A surface Ni atom (bonded to H and 5 Si, and to Si of the adsorbate; 0.2 Å above the adsorbate-free surface's top heavy atom) beside intact adsorbed SiH3 on bare NiSi(010), in the setting Pnma, whose b is the shortest axis (coverage 0.89 per nm²) was studied in r²SCAN ΔSCF on r²SCAN+rVV10 geometries (remark: its lab check passed, but had no case like this; the thin slab distorts; the surface is metastable, as it has a lower form; at best metastable, as a reacted form is lower), where its Ni 2p3/2 binding energy shift relative to the substrate peak equals -0.57 eV, its initial-state contribution to the substrate-referenced nickel 2p3/2 binding-energy shift equals -0.38 eV and its screening component of the substrate-referenced nickel 2p3/2 binding-energy shift equals -0.19 eV. Within HSE06 ΔSCF on r²SCAN+rVV10 geometries, a Ni atom (bonded to 2 O and 2 N) of gaseous bis(1-dimethylamino-2-methyl-2-propoxo)nickel (Ni(dmamp)2) (isolated-molecule calculation) (remark: its lab check passed, but lacked some of these elements; functionals disagree widely; less sure for a transition metal in a compound) is found to have a Ni 2p3/2 chemical shift referenced to the nickel atom bonded to 4 C in the free Ni(CO)₄ molecule of -1.67 eV.